At the rev-vdW-DF2 level, N(CH3)2 on Ti5Si3(0001) with mixed Si/Ti termination (lateral cell area: 1.44 nm²) (remark: not checked against measurements; the program warned about an electronic state) shows a Ē_f per adsorbate (θ = 0.7 nm⁻², zero of energy: CH4(g), NH3(g), H2(g)) of 0.19 eV, a Ē_f per adsorbate (θ = 1.4 nm⁻², zero of energy: CH4(g), NH3(g), H2(g)) of 0.20 eV, a Ē_f per adsorbate (θ = 2.1 nm⁻², zero of energy: CH4(g), NH3(g), H2(g)) of 0.27 eV, a Ē_f per adsorbate (θ = 2.8 nm⁻², zero of energy: CH4(g), NH3(g), H2(g)) of 0.44 eV, a Ē_f per adsorbate (θ = 3.5 nm⁻², zero of energy: CH4(g), NH3(g), H2(g)) of 0.57 eV and a Ē_f per adsorbate (θ = 5.6 nm⁻², zero of energy: CH4(g), NH3(g), H2(g)) of 1.20 eV.
According to PBEsol, randomly distributed W_Ta substitutional defects in TaC in Fm-3m (12.0 defects per 100 lattice sites, i.e. 24% of the Ta sublattice) has a N(E_F) of 0.31 states/(eV atom).
According to scalar-relativistic r2SCAN, a pair of neutral Nb atoms in vacuum (Φ = V/V_C, with V_C the bare-nucleus Coulomb repulsion, lowest electronic state found) (remark: not checked against measurements) has a screening function Φ(R = 0.7 Å) of 0.0238, a screening function Φ(R = 0.8 Å) of 0.0166, a screening function Φ(R = 0.9 Å) of 0.0113, a screening function Φ(R = 1 Å) of 0.00754, a screening function Φ(R = 1.1 Å) of 0.00496 and a screening function Φ(R = 1.2 Å) of 0.00320.
At the rev-vdW-DF2 level, Rh(acac)3 adsorbed on Rh(111) precovered with 23.5 B per nm² (1.57 nm² cell, acac: acetylacetonate) (remark: the surface itself rearranges; the layer has a lower arrangement that the search missed; the search may have missed a lower arrangement of the layer) shows an adsorbate net charge from Bader charge analysis of 0.10 e, a ΔWF on adsorption of -1.68 eV and a harmonic ν_max of the adsorbate of 3113 cm-1.
According to DD-RSH-CAM, Pt on Ge's site in diamond-cubic Ge in Fd-3m has a d_min(Pt–Ge), q = 0 of 2.37 Å, an off-centre displacement of the Pt atom at charge 0 of 0.20 Å, a d_min(Pt–Ge), q = -1 of 2.36 Å and an off-centre displacement of the Pt atom at charge -1 of 0.16 Å.
According to HSE06+rVV10 on r2SCAN+rVV10 geometries, Pb single atom on pristine 1T-phase SnS2 monolayer, free-standing (remark: the same calculation in r2SCAN+rVV10 missed its lab check; may not be converged; the highest hop lies on one face, not in the crossing) has a transition-state energy relative to the isolated atom, for passage through the sheet of -0.30 eV.
At the B3LYP-D4/C-PCM level, the aqueous cleavage of the Si-Si bond of SiH-Si at a corner of a ten-atom cage cut from silicon and capped with H, as on a (111) face (a cluster model of silicon) by F⁻ (3 additional explicit water molecules, 1 M etchant, associative mechanism) (remark: this method missed its lab check) shows a free energy rise between the two structures that determine the ωB97M-V barrier (25 °C) of 130.2 kJ mol⁻¹.
At the r2SCAN ΔSCF level, interstitial C in baddeleyite (ZrO2) (charge +2, atom: C with 2 O at 1.31 to 1.33 Å and 2 Zr at 2.37 to 2.64 Å, part of the defect) (remark: such values missed their lab check; less sure, as charge may have moved towards the hole) shows a C 1s BE shift referenced to the C_i defect with charge +4 of -3.63 eV and a final-state relaxation contribution to the C 1s BE shift (reference: C interstitial at charge +4) of -0.42 eV.
According to r²SCAN, the C-H pair (C_N–H_i) in c-BN (charge 0, atom: B with 1 C at 1.56 Å and 3 N at 1.56 to 1.57 Å, 1.6 Å from the defect) has a net Bader charge on B in the ground state of 2.12 e and a shift in the QTAIM atomic charge of B from its value in the defect-free crystal of -0.07 e.
At the ωB97M-V//ωB97X-D3(BJ) level, the gas-phase electron-impact dissociative ionization Fe(CO)4 + e⁻ → CO⁺ + Fe(CO)3 + 2e⁻ (remark: not checked against measurements; a ground state's spin is unsure) shows a thermochemical threshold at 0 K of 15.48 eV.
According to HSE06 on r2SCAN geometries, Si3Ge (P-4m2) with Sb on 2.08% of the Si sites (7.5×10²⁰ cm⁻³) (ordered alloy, periodic array of neutral dopants, site beside 2 Si and 2 Ge, at the undoped r2SCAN lattice, site symmetry mm2, no spin-orbit coupling) (remark: not checked against measurements; another form is close in energy, and other methods may prefer it) has a number of free electrons per dopant atom of 1.
At the harmonic transition-state theory on optB88-vdW//rev-vdW-DF2 level, the reaction Mo(CH2CHCH2)Cp(CO)* → MoCp(CO)* + CH2CHCH2* on Mo(321) (remark: the same calculation in rev-vdW-DF2 missed its lab check on barriers) shows a log10(k_f/s⁻¹) at 200 °C of 8.8, a log10(k_f/s⁻¹) at 300 °C of 9.6, a log10(k_f/s⁻¹) at 400 °C of 10.2 and a log10 of the reverse rate constant in s⁻¹ at 300 °C, per site at unit coverages of 2.5.
At the rev-vdW-DF2 level, butanal adsorbed on TiN(111), with a full layer of O in the places of the next N (coverage 1.08 × 10¹⁴ cm⁻², molecular state) (remark: an idealized termination; a bond of the surface opens) shows a closest bonding distance of adsorbate O to surface Ti of 1.96 Å.
According to transition-state theory on HSE06-D3(BJ)//r2SCAN+rVV10, the reaction PH3(g) → PH2* + H* (dissociative adsorption) at the two atoms of one dimer (bare Ge and bare Ge) on clean Si(001)-2×1, with its top two layers of Ge (2.36 nm² cell) (remark: r2SCAN+rVV10 missed its lab check on barriers) has a log10 k_ads→TS (k in s⁻¹) at 800 °C of 7.6 and a log10 k_ads→TS (k in s⁻¹) at 1000 °C of 8.4.
At the B2GP-PLYP-D3(BJ)//ωB97X-D3(BJ) level, the gas-phase dissociative electron attachment e⁻ + ZrCl3(NHMe) → ZrCl2(NHMe) + Cl⁻ (remark: not checked against measurements) shows a thermochemical threshold at 0 K of 1.54 eV.
According to r²SCAN, a Ga atom (bonded to 4 O at 1.80 to 1.85 Å) in amorphous 1:3:2 indium-gallium-zinc oxide (pristine, quenched model 2) (remark: such values missed their lab check; a learned potential made the glass) has a ⁷¹Ga quadrupole coupling constant (C_Q) of -13.2 MHz and an asymmetry parameter of the nuclear quadrupole interaction of 0.80.
According to r2SCAN ΔSCF on r2SCAN+rVV10 geometries, an F atom (bonded to C; one of 3 alike) of intact adsorbed CF4 on bare α-Al2O3(0001) (coverage 0.73 per nm²) (remark: not checked against measurements) has a F 1s CLS vs. C-bonded F in gas-phase CF4 of -0.06 eV, a F 1s XPS shift due to initial-state effects, relative to C-bound F in CF4 vapor of 0.96 eV and a F 1s BE shift due to final-state effects, referenced to F bound to C in CF4 vapor of -1.02 eV.
At the rev-vdW-DF2 level, the band of the O-H stretch of hydrogen-bonded OH bonded to Si (the 2nd highest in wavenumber of 3 such; one mode per cell) at the reacting site before the step O-H* + O-Hf(C5H5)(NMe2)2* → (O)2Hf(C5H5)(NMe2)* + HNMe2 (earlier: HfCp(NMe2)3 binds at O-H and loses NMe2 as HNMe2) on a-SiO2 terminated by OH at an areal density of 4.1 nm⁻² (A_cell = 1.5 nm²) (remark: not checked against measurements; one small patch, and a learned potential made the glass) shows an out-of-plane IR intensity per cell of 4.8 km/mol.
According to transition-state theory on ωB97M-V//r2SCAN+rVV10, the reaction C3H9Si* + H2 → C3H10Si + H* at a full inhibitor layer of (dimethylamino)trimethylsilane (bound by SiMe3(NMe2) + H* → SiC3H9* + C2H7N; 2.5 per nm²) on a-HfO2 with an OH site density of 6.7 sites/nm² (lateral cell area 1.19 nm², under 10 Pa of gas) (remark: r2SCAN+rVV10 missed its lab check on layers' densities and losses; one patch of a glass that a learned potential made; with estimated vibrations) has a log10 of the net rate per site in s⁻¹ at 150 °C, ignoring competing reactions of -26.7, a log10 of the net rate per site in s⁻¹ at 250 °C, ignoring competing reactions of -21.2, a log10 of the net rate per site in s⁻¹ at 350 °C, ignoring competing reactions of -17.5 and a log10 of the net rate per site in s⁻¹ at 450 °C, ignoring competing reactions of -14.8.
At the B3LYP-D4/C-PCM level, the first transition state in the aqueous cleavage of the Si-O bond of Si(CH2SiH3)(OH)2-OSiH3 (a cluster model of a low-k film or a silane's monolayer) by HF (3 further explicit waters, etchant at 1 mol/L, associative path; at this point: Si-F forms and 2 H transfers) shows an internuclear distance of the scissile Si–O bond to the leaving group of 1.721 Å, an imaginary-mode frequency ν_i (magnitude) of 441 cm-1, a silicon–fluorine separation along the forming bond of 1.927 Å and an angle of the bond being formed to the leaving-group bond of 175 deg.
At the LAK on r2SCAN geometries level, a Ga atom (bonded to 5 O; 3.64 Å from the defect) at an O vacancy (charge 0; the missing O was bonded to 1 In and 2 Zn; nearest metals Zn at 1.4 Å, In at 1.7 Å, Zn at 1.8 Å, In at 3.2 Å and Zn at 3.5 Å) in InGaZnO4 quenched into the amorphous state at 270 K ps⁻¹ (remark: such values missed their lab check; a learned potential made the glass; the structure isn't a minimum in HSE06) shows a ⁷¹Ga quadrupole coupling constant (C_Q) of 26.9 MHz.
At the ωB97M-V/SMD//B3LYP-D4 level, the aqueous cleavage of the Si-N bond of SiH2(NH2)-NHSiH3 (a cluster model of hydrogen-rich nitride or polysilazane) by H3PO4 (3 further explicit waters, etchant at 1 mol/L, associative path) (remark: this method missed its lab check; probably overstates the barrier, as another protonated group would leave first; ωB97M-V's Si-N barriers are far below those from measured etch rates) shows a gas-phase electronic contribution to ΔG‡ at 25 °C of 118.4 kJ mol⁻¹, a continuum solvation contribution to ΔG‡ at 25 °C of -77.0 kJ mol⁻¹, a ΔZPE term of the free-energy barrier ΔG‡ at 25 °C of -8.0 kJ mol⁻¹, a ΔH‡_thermal (25 °C, excl. ZPE) of -3.7 kJ mol⁻¹ and an entropy term (-TΔS) of the free energy barrier at 25 °C of 7.2 kJ mol⁻¹.
According to r²SCAN, (Mg, Hf)-codoped w-Al0.67Sc0.33N with Mg on 4.17% and Hf on 4.17% of cation sites (σ = 0, single SQS configuration, Al28Sc16Hf2Mg2N48) has a static dielectric constant in the c-plane, strain-clamped of 9.64 and an ε_∥(0) for E ∥ c at fixed strain of 13.52.
At the harmonic transition-state theory on optB88-vdW//rev-vdW-DF2 level, Si2H6* + I* → SiH3SiH2* + HI* on Cu(111) (remark: the same calculation in rev-vdW-DF2 missed its lab check on barriers; close to its periodic image, so may depend on the cell's size; only an estimate, as no saddle converged) shows a log10 of the reverse rate constant in s⁻¹ at 300 °C, per site at unit coverages of 11.3.